Simulation summary

formula; symmetry; case; theory; result
wolframite-type scandium orthotantalate; P2/c, monoclinic; ε_[010] = -1.2%, uniaxial; HSE06 hybrid DFT; computed VBM–CBM gap 5.76 eV
ZrTa2TiO8; P2/m; at 7.5 GPa; SevenNet-l3i5 (machine-learned potential); average volume per atom 11.7 A^3/atom